Computed values

At the r²SCAN level, WRh7 (space group Fm-3m) shows a magnetization M of 0.0 μB per atom. According to HSE06, K4(SO4)Te (space group No. 26) has a magnetization M of 0.0 μB per atom. According to r²SCAN, Ta3Co3GaSiAs (space group No. 21) has a magnetization M of 0.0 μB per atom. According to r²SCAN, Pb3Ru4O13 (space group No. 51) has a magnetization M of 0.0 μB per atom. At the r²SCAN level, InSi18As6 (space group No. 1) shows a magnetization M of 0.0 μB per atom. At the rev-vdW-DF2 level, BiTeI (space group P-3m1) shows a magnetization M of 0.0 μB per atom. According to r²SCAN, GaHf2TaO8 (space group Imm2) has a magnetization M of 0.0 μB per atom. According to r2SCAN+rVV10, ScTiSb (space group No. 189) has a magnetization M of 0.0 μB per atom. At the r2SCAN+U level, Ni16AlSi7O32 (space group No. 8) (remark: the magnetic order is undecided) shows a magnetization M of 0.0 μB per atom. According to r²SCAN, Ba2LaO3 (space group No. 71) has a magnetization M of 0.0 μB per atom. At the HSEsol level, ZnAl2P2S (space group No. 36) shows a magnetization M of 0.0 μB per atom. According to r2SCAN+U, CuNiVO4 (space group No. 74) (remark: the magnetic order is undecided) has a magnetization M of 0.0 μB per atom. According to r2SCAN+rVV10, GaCr8Te16 (space group No. 166) has a magnetization M of 0.0 μB per atom. At the r²SCAN level, K2Os2O9 (space group No. 4) shows a magnetization M of 0.0 μB per atom. At the r2SCAN+rVV10 level, AgBiS2 (space group No. 152) shows a magnetization M of 0.0 μB per atom. According to r²SCAN, BaGdB3C3F (space group No. 64) (remark: the magnetic order is undecided) has a magnetization M of 0.0 μB per atom. According to HSE06, LiPbF3 (space group Pnma) has a magnetization M of 0.0 μB per atom. According to HSE06+D3, α-BeBr2 has a magnetization M of 0.0 μB per atom. According to r²SCAN, Li5MgNbN4 (space group Pmmn) has a magnetization M of 0.0 μB per atom. According to r2SCAN+rVV10, Ge3Nb8SiTe16 (space group P-1) has a magnetization M of 0.0 μB per atom. At the r²SCAN level, AgAl31O48 (space group No. 146) (remark: the magnetic order is undecided) shows a magnetization M of 0.0 μB per atom. According to r2SCAN+U, Sr4Cu3ReO12 (space group No. 139) has a magnetization M of 0.0 μB per atom. At the r²SCAN level, KCu3Cr6O12 (space group No. 189) (remark: the magnetic order is undecided) shows a magnetization M of 0.7 μB per atom. At the r²SCAN level, Tl2Hf7N6 (space group P-3m1) shows a magnetization M of 0.0 μB per atom.